Calculated properties

r²SCAN+rVV10 run on 5-layer stack of MoS2 in AbA BcB CaC AbA CaC stacking, sites lettered from the bottom, anions in capitals finished: distance between neighboring atomic planes at the interface of layers 1 and 2 from the bottom = 3.101 Å, distance between neighboring atomic planes at the interface of layers 2 and 3 from the bottom = 3.093 Å, distance between neighboring atomic planes at the interface of layers 3 and 4 from the bottom = 3.093 Å, distance between neighboring atomic planes at the interface of layers 4 and 5 from the bottom = 3.101 Å
optB86b-vdW run on 5-layer stack of BN in Ab Ca Ab Ba Ab stacking, sites lettered from the bottom, anions in capitals (remark: not checked against measurements) finished: distance between neighboring atomic planes at the interface of layers 1 and 2 from the bottom = 3.255 Å, distance between neighboring atomic planes at the interface of layers 2 and 3 from the bottom = 3.248 Å, distance between neighboring atomic planes at the interface of layers 3 and 4 from the bottom = 3.263 Å, distance between neighboring atomic planes at the interface of layers 4 and 5 from the bottom = 3.270 Å
optB86b-vdW run on a 5-layer stack of WS2 in AbA BcB AbA BaB CbC stacking, sites lettered from the bottom, anions in capitals (remark: not checked against measurements) finished: distance between neighboring atomic planes at the interface of layers 1 and 2 from the bottom = 3.067 Å, distance between neighboring atomic planes at the interface of layers 2 and 3 from the bottom = 3.066 Å, distance between neighboring atomic planes at the interface of layers 3 and 4 from the bottom = 3.074 Å, distance between neighboring atomic planes at the interface of layers 4 and 5 from the bottom = 3.067 Å
r²SCAN+rVV10 run on a 3-layer stack of WSe2 in AbA BcB CbC stacking, sites lettered from the bottom, anions in capitals finished: distance between neighboring atomic planes at the interface of layers 1 and 2 from the bottom = 3.279 Å, distance between neighboring atomic planes at the interface of layers 2 and 3 from the bottom = 3.264 Å
LDA run on stack of MoSe2, MoSe2 and WSe2 (bottom to top) in AbA BcB CaC stacking, sites lettered from the bottom, anions in capitals, strained to a common lattice (remark: not checked against measurements) finished: distance between neighboring atomic planes at the interface of layers 1 and 2 from the bottom = 3.039 Å, distance between neighboring atomic planes at the interface of layers 2 and 3 from the bottom = 3.066 Å
r²SCAN+rVV10 run on 4 ML MoSe₂ with layer sequence (AbA)(BcB)(CaC)(AbA), sites lettered from the bottom, anions in capitals finished: distance between neighboring atomic planes at the interface of layers 1 and 2 from the bottom = 3.251 Å, distance between neighboring atomic planes at the interface of layers 2 and 3 from the bottom = 3.244 Å, distance between neighboring atomic planes at the interface of layers 3 and 4 from the bottom = 3.252 Å
rev-vdW-DF2 run on 3-layer H-MoTe₂ with AbA BaB AbA stacking, sites lettered from the bottom, anions in capitals (remark: not checked against measurements) finished: distance between neighboring atomic planes at the interface of layers 1 and 2 from the bottom = 3.405 Å, distance between neighboring atomic planes at the interface of layers 2 and 3 from the bottom = 3.405 Å